Calculated properties

BaYSe2F in P4/mmm, neutral Y vacancy, 30-atom cell, from the pure elements by LDA (remark: doubtful: it includes the strain energy of another functional's geometry) -> energy of formation 8.9 eV
Ni₁₀Al₂Se₃S in Amm2, no. 38 by mBEEF -> near-Fermi-level density of states (DOS, window half-width ≈ 0.4 eV) 0.497 states/eV per atom
Ti3Ni in Cmcm by PBEsol -> V/N 15 A^3/atom
orthorhombic LaS₂(100) surface, 4.0 Å thick by HSE06 (remark: doubtful: the cells may differ in a second way, such as a distortion that only some of them made, so their differences needn't come from the stated change) -> calculated bandgap 3.9 eV
Bi3PS3 in P21/m, (010) surface, 4.1 Å film by HSE06 -> calculated bandgap 1.6 eV
Ag₂HgGeS₃Te(010) surface in Cm, no. 8, 8.0 Å thick by HSE06 -> mean nearest-neighbour (NN) spacing 2.372 Å, slab thickness between the outermost nuclei 7.853 Å, shortest nearest-neighbor distance 2.155 Å
Mn₂CoO₆ in C2/m, no. 12, 2D form, 1-layer by r2SCAN (remark: not the ground state; doubtful: it includes the strain energy of another functional's geometry) -> E_f -1.6 eV atom⁻¹
mitrofanovite Pt3Te4 in R-3m, I substituting for Te (site 1 of 2), 1 in 16 by PBEsol -> substitutional energy 0.4 eV
Th₂S₂SeH₂, Se-site Bi (Bi_Se) in a sheet, site fraction 1/4 by HSE06 -> conduction band minimum below the vacuum level 6.5 eV
MoIrAl, thin film exposing the (001) face, film thickness ca. 11 Å, Miller–Bravais indices {10-10} in the hexagonal parent, Ge substitution at the outermost Al positions by PBEsol -> work function 5.1 eV
Hf3SnTe4 in I4mm by rVV10 -> E_f -0.4 eV atom⁻¹
InP, (100) film, about 14 Å thick by vdW-DF3-opt2 -> conduction band minimum below the vacuum level 4.5 eV
SrAcFeO₄ in I4mm, no. 107, neutral H interstitial defect (Hᵢ), 35-atom simulation cell by r2SCAN -> near-Fermi-level density of states (DOS, window half-width ≈ 0.4 eV) 0.234 states/eV per atom, spin polarization near E_F -83.80 %, total spin magnetic moment of the cell 23.75 Bohr magnetons, highest spin magnetic moment among all atomic sites 3.869 Bohr magnetons
U₃Ru₂RhSn₃ in P-6, no. 174 by r2SCAN -> near-Fermi-level density of states (DOS, window half-width ≈ 0.4 eV) 1.073 states/eV per atom, spin polarization near E_F 47.99 %, highest spin magnetic moment among all atomic sites 2.045 Bohr magnetons
Ti₂Te₃(100) surface in C2/m, no. 12, 12.0 Å thick by HISS (remark: doubtful) -> calculated bandgap 0.6 eV
Ti₂Co₂Pd in P4/mbm, no. 127 by r²SCAN+rVV10 -> near-Fermi-level density of states (DOS, window half-width ≈ 0.2 eV) 0.877 states/eV per atom